Calculated properties

With r2SCAN, we obtain for CuNi6Zn5 (Immm) an ω_p of 5.39 eV, a square root of the mean-square Fermi velocity of 6.70 ×10⁵ m/s, a ρλ of 11.7 ×10⁻¹⁶ Ω m², a minimum plasma frequency of 4.51 eV, a largest intraband plasma frequency of 6.64 eV and a ρλ product along the best axis of 7.80 ×10⁻¹⁶ Ω m².
With r2SCAN, we obtain for Ac2H5 (I41/amd) an ω_p of 2.41 eV, a square root of the mean-square Fermi velocity of 4.94 ×10⁵ m/s, a ρλ of 44.4 ×10⁻¹⁶ Ω m², a minimum plasma frequency of 1.97 eV, a largest intraband plasma frequency of 3.10 eV and a ρλ product along the best axis of 31.4 ×10⁻¹⁶ Ω m².
With r2SCAN, we obtain for Co3Ga16Ho4 (P4/mmm) an ω_p of 2.74 eV, a square root of the mean-square Fermi velocity of 5.67 ×10⁵ m/s, a ρλ of 39.3 ×10⁻¹⁶ Ω m², a minimum plasma frequency of 1.55 eV, a largest intraband plasma frequency of 3.18 eV and a ρλ product along the best axis of 30.2 ×10⁻¹⁶ Ω m².
With r2SCAN, we obtain for FeIr4V5 (P4/mmm) an ω_p of 5.13 eV, a square root of the mean-square Fermi velocity of 3.94 ×10⁵ m/s, a ρλ of 8.00 ×10⁻¹⁶ Ω m², a minimum plasma frequency of 3.04 eV, a largest intraband plasma frequency of 5.90 eV and a ρλ product along the best axis of 5.93 ×10⁻¹⁶ Ω m².
With r2SCAN+rVV10, we obtain for CaTiSe3 (P63/mmc) an ω_p of 1.79 eV, a square root of the mean-square Fermi velocity of 3.05 ×10⁵ m/s, a ρλ of 52.2 ×10⁻¹⁶ Ω m², a minimum plasma frequency of 1.57 eV, a largest intraband plasma frequency of 2.15 eV and a ρλ product along the best axis of 36.7 ×10⁻¹⁶ Ω m².
Calculations on Ba4PtCu3 (Pmm2) with r2SCAN yield an ω_p of 3.09 eV, a square root of the mean-square Fermi velocity of 3.93 ×10⁵ m/s, a ρλ of 22.5 ×10⁻¹⁶ Ω m², a minimum plasma frequency of 2.08 eV, a largest intraband plasma frequency of 3.80 eV and a ρλ product along the best axis of 16.9 ×10⁻¹⁶ Ω m².
With r2SCAN, we obtain for Ag3Al5Ba (Cmcm) an ω_p of 3.92 eV, a square root of the mean-square Fermi velocity of 6.24 ×10⁵ m/s, a ρλ of 21.1 ×10⁻¹⁶ Ω m², a minimum plasma frequency of 3.16 eV, a largest intraband plasma frequency of 4.93 eV and a ρλ product along the best axis of 14.0 ×10⁻¹⁶ Ω m².
With r2SCAN, we obtain for Ca2Sc2Sb2O (I4/mmm) an ω_p of 2.03 eV, a square root of the mean-square Fermi velocity of 2.77 ×10⁵ m/s, a ρλ of 36.1 ×10⁻¹⁶ Ω m², a minimum plasma frequency of 1.16 eV, a largest intraband plasma frequency of 2.34 eV and a ρλ product along the best axis of 28.1 ×10⁻¹⁶ Ω m².
Calculations on AsP2Pd8 (C2/m) with r2SCAN yield an ω_p of 3.88 eV, a square root of the mean-square Fermi velocity of 5.27 ×10⁵ m/s, a ρλ of 18.3 ×10⁻¹⁶ Ω m², a minimum plasma frequency of 3.08 eV, a largest intraband plasma frequency of 4.23 eV and a ρλ product along the best axis of 15.0 ×10⁻¹⁶ Ω m².
Calculations on Pd6SbSnTe (I4mm) with r2SCAN yield an ω_p of 3.57 eV, a square root of the mean-square Fermi velocity of 5.65 ×10⁵ m/s, a ρλ of 22.5 ×10⁻¹⁶ Ω m², a minimum plasma frequency of 2.09 eV, a largest intraband plasma frequency of 4.12 eV and a ρλ product along the best axis of 17.2 ×10⁻¹⁶ Ω m².
Calculations on MnSn2TeO8 (Cmmm) with r2SCAN+U yield an ω_p of 1.63 eV, a square root of the mean-square Fermi velocity of 3.44 ×10⁵ m/s, a ρλ of 79.9 ×10⁻¹⁶ Ω m², a minimum plasma frequency of 1.41 eV, a largest intraband plasma frequency of 1.90 eV and a ρλ product along the best axis of 48.1 ×10⁻¹⁶ Ω m².
With r2SCAN, we obtain for CrFe2Ir (I4/mmm) an ω_p of 5.01 eV, a square root of the mean-square Fermi velocity of 4.01 ×10⁵ m/s, a ρλ of 8.63 ×10⁻¹⁶ Ω m², a minimum plasma frequency of 4.94 eV, a largest intraband plasma frequency of 5.15 eV and a ρλ product along the best axis of 8.25 ×10⁻¹⁶ Ω m².
With r2SCAN, we obtain for C3Er2Fe17 (R-3m) an ω_p of 2.16 eV, a square root of the mean-square Fermi velocity of 2.01 ×10⁵ m/s, a ρλ of 24.3 ×10⁻¹⁶ Ω m², a minimum plasma frequency of 2.06 eV, a largest intraband plasma frequency of 2.34 eV and a ρλ product along the best axis of 22.2 ×10⁻¹⁶ Ω m².
Calculations on B6CoY2 (Pbam) with r2SCAN yield an ω_p of 2.11 eV, a square root of the mean-square Fermi velocity of 2.92 ×10⁵ m/s, a ρλ of 35.1 ×10⁻¹⁶ Ω m², a minimum plasma frequency of 0.81 eV, a largest intraband plasma frequency of 3.13 eV and a ρλ product along the best axis of 17.2 ×10⁻¹⁶ Ω m².
Calculations on Rh3Sm (P63/mmc) with r2SCAN yield an ω_p of 3.71 eV, a square root of the mean-square Fermi velocity of 3.42 ×10⁵ m/s, a ρλ of 13.2 ×10⁻¹⁶ Ω m², a minimum plasma frequency of 3.27 eV, a largest intraband plasma frequency of 3.92 eV and a ρλ product along the best axis of 12.1 ×10⁻¹⁶ Ω m².
Calculations on Ag2Al2Zn7 (C2/m) with r2SCAN yield an ω_p of 6.12 eV, a square root of the mean-square Fermi velocity of 10.1 ×10⁵ m/s, a ρλ of 14.2 ×10⁻¹⁶ Ω m², a minimum plasma frequency of 5.50 eV, a largest intraband plasma frequency of 6.75 eV and a ρλ product along the best axis of 11.4 ×10⁻¹⁶ Ω m².
Calculations on B6Ti2W (P6/mmm) with r2SCAN yield an ω_p of 6.15 eV, a square root of the mean-square Fermi velocity of 6.82 ×10⁵ m/s, a ρλ of 9.26 ×10⁻¹⁶ Ω m², a minimum plasma frequency of 6.10 eV, a largest intraband plasma frequency of 6.17 eV and a ρλ product along the best axis of 9.11 ×10⁻¹⁶ Ω m².
With r2SCAN, we obtain for Sc5CoPt2In2 (P4/mbm) an ω_p of 2.38 eV, a square root of the mean-square Fermi velocity of 2.68 ×10⁵ m/s, a ρλ of 26.4 ×10⁻¹⁶ Ω m², a minimum plasma frequency of 2.20 eV, a largest intraband plasma frequency of 2.70 eV and a ρλ product along the best axis of 25.2 ×10⁻¹⁶ Ω m².
With r2SCAN, we obtain for GeRh2Sc (Cmcm) an ω_p of 3.92 eV, a square root of the mean-square Fermi velocity of 4.42 ×10⁵ m/s, a ρλ of 15.5 ×10⁻¹⁶ Ω m², a minimum plasma frequency of 3.48 eV, a largest intraband plasma frequency of 4.25 eV and a ρλ product along the best axis of 13.6 ×10⁻¹⁶ Ω m².
Calculations on Ca2NiGe3 (Fmmm) with r2SCAN yield an ω_p of 3.38 eV, a square root of the mean-square Fermi velocity of 4.92 ×10⁵ m/s, a ρλ of 22.2 ×10⁻¹⁶ Ω m², a minimum plasma frequency of 2.36 eV, a largest intraband plasma frequency of 3.97 eV and a ρλ product along the best axis of 16.8 ×10⁻¹⁶ Ω m².
With r2SCAN, we obtain for AgAu3La4 (Pmm2) an ω_p of 3.62 eV, a square root of the mean-square Fermi velocity of 4.74 ×10⁵ m/s, a ρλ of 18.8 ×10⁻¹⁶ Ω m², a minimum plasma frequency of 3.35 eV, a largest intraband plasma frequency of 3.86 eV and a ρλ product along the best axis of 16.5 ×10⁻¹⁶ Ω m².
With r2SCAN, we obtain for Ag13Mg3 (P4mm) an ω_p of 7.23 eV, a square root of the mean-square Fermi velocity of 11.8 ×10⁵ m/s, a ρλ of 11.5 ×10⁻¹⁶ Ω m², a minimum plasma frequency of 6.41 eV, a largest intraband plasma frequency of 7.60 eV and a ρλ product along the best axis of 10.6 ×10⁻¹⁶ Ω m².
Calculations on BaMg2Sn2 (P4/nmm) with r2SCAN yield an ω_p of 3.11 eV, a square root of the mean-square Fermi velocity of 8.30 ×10⁵ m/s, a ρλ of 50.4 ×10⁻¹⁶ Ω m², a minimum plasma frequency of 0.67 eV, a largest intraband plasma frequency of 3.78 eV and a ρλ product along the best axis of 34.7 ×10⁻¹⁶ Ω m².
With r2SCAN, we obtain for HfVMo (Imma) an ω_p of 4.08 eV, a square root of the mean-square Fermi velocity of 3.07 ×10⁵ m/s, a ρλ of 10.2 ×10⁻¹⁶ Ω m², a minimum plasma frequency of 3.39 eV, a largest intraband plasma frequency of 5.12 eV and a ρλ product along the best axis of 7.36 ×10⁻¹⁶ Ω m².
Calculations on La2B3Br (P-6m2) with r2SCAN yield an ω_p of 1.71 eV, a square root of the mean-square Fermi velocity of 2.07 ×10⁵ m/s, a ρλ of 40.9 ×10⁻¹⁶ Ω m², a minimum plasma frequency of 1.46 eV, a largest intraband plasma frequency of 1.82 eV and a ρλ product along the best axis of 40.2 ×10⁻¹⁶ Ω m².
Calculations on FeNb2Si2 (Immm) with r2SCAN yield an ω_p of 3.30 eV, a square root of the mean-square Fermi velocity of 3.54 ×10⁵ m/s, a ρλ of 17.4 ×10⁻¹⁶ Ω m², a minimum plasma frequency of 2.92 eV, a largest intraband plasma frequency of 3.53 eV and a ρλ product along the best axis of 15.4 ×10⁻¹⁶ Ω m².
With r2SCAN, we obtain for HfV2 (I4/mmm) an ω_p of 3.52 eV, a square root of the mean-square Fermi velocity of 3.00 ×10⁵ m/s, a ρλ of 13.1 ×10⁻¹⁶ Ω m², a minimum plasma frequency of 3.24 eV, a largest intraband plasma frequency of 3.66 eV and a ρλ product along the best axis of 12.0 ×10⁻¹⁶ Ω m².
Calculations on Au5Ca4In (P4/mmm) with r2SCAN yield an ω_p of 5.42 eV, a square root of the mean-square Fermi velocity of 6.57 ×10⁵ m/s, a ρλ of 12.3 ×10⁻¹⁶ Ω m², a minimum plasma frequency of 4.40 eV, a largest intraband plasma frequency of 5.87 eV and a ρλ product along the best axis of 11.1 ×10⁻¹⁶ Ω m².
With r2SCAN, we obtain for La6NbO12 (R-3) an ω_p of 0.68 eV, a square root of the mean-square Fermi velocity of 0.67 ×10⁵ m/s, a ρλ of 77.5 ×10⁻¹⁶ Ω m², a minimum plasma frequency of 0.40 eV, a largest intraband plasma frequency of 0.78 eV and a ρλ product along the best axis of 60.0 ×10⁻¹⁶ Ω m².
Calculations on InMg2Sr6 (Fmmm) with r2SCAN yield an ω_p of 2.94 eV, a square root of the mean-square Fermi velocity of 3.99 ×10⁵ m/s, a ρλ of 25.0 ×10⁻¹⁶ Ω m², a minimum plasma frequency of 2.65 eV, a largest intraband plasma frequency of 3.12 eV and a ρλ product along the best axis of 22.6 ×10⁻¹⁶ Ω m².
With r2SCAN, we obtain for Au14GeIn (Amm2) an ω_p of 5.56 eV, a square root of the mean-square Fermi velocity of 8.96 ×10⁵ m/s, a ρλ of 15.1 ×10⁻¹⁶ Ω m², a minimum plasma frequency of 5.44 eV, a largest intraband plasma frequency of 5.63 eV and a ρλ product along the best axis of 14.4 ×10⁻¹⁶ Ω m².
With r2SCAN, we obtain for Ti7TaN8 (Fm-3m) an ω_p of 7.56 eV, a square root of the mean-square Fermi velocity of 7.14 ×10⁵ m/s and a ρλ of 6.37 ×10⁻¹⁶ Ω m².